Computed values

Within PET-OMat-S+D3(BJ) (machine-learned potential), SrGaAlTe4 (P4/nbm) is found to have a bulk modulus B of 27 GPa.
Ba3Ga2O6 (I4/mmm) was studied in MACE-MPA-0 (machine-learned potential), where its bulk modulus B equals 95 GPa.
trigonal titanium vanadium ruthenium nitride TiV2RuN4 (P-3m1) was studied in SevenNet-0 (machine-learned potential), where its bulk modulus B equals 310 GPa.
orthorhombic rhenium chromium boride ReCrB2 (Amm2) was studied in HISS, where its bulk modulus B equals 375 GPa.
Within LDA, tetragonal GeSi3Sn2 (I-4m2) is found to have a bulk modulus B of 69 GPa.
MgZn3Si4As8 (P1) was studied in PET-MAD-S 1.6 (machine-learned potential), where its bulk modulus B equals 67 GPa.
monoclinic tungsten aluminum sulfide WAlS4 (C2/m) was studied in PBEsol, where its bulk modulus B equals 65 GPa.
tetragonal AsClMg4Se2 (I4/mmm) was studied in PBEsol, where its bulk modulus B equals 55 GPa.
rhombohedral silver thallium bismuth chloride Ag2TlBiCl6 (R3) was studied in PBEsol, where its bulk modulus B equals 29 GPa.
monoclinic Na2S2ScSe2Y (P2/m) was studied in MACE-MPA-0 (machine-learned potential), where its bulk modulus B equals 41 GPa.
Within MACE-MPA-0 (machine-learned potential), tetragonal Ag2AsCuS4 (I-42m) is found to have a bulk modulus B of 52 GPa.
monoclinic AlAs2B3Sb2 (Cm) was studied in PET-OMat-S (machine-learned potential), where its bulk modulus B equals 87 GPa.
Within PBEsol, cubic Ti-Ni-Zn-In compound TiNiZnIn (F-43m) is found to have a bulk modulus B of 136 GPa.
Within PET-OMAD-S (machine-learned potential), cubic Cl3PSr3 (Pm-3m) is found to have a bulk modulus B of 35 GPa.
Within HSE06, cubic rhenium rhodium cobalt silicide ReRhCoSi (F-43m) is found to have a bulk modulus B of 233 GPa.
Within PBEsol, Sc2SiGe (Amm2) is found to have a bulk modulus B of 103 GPa.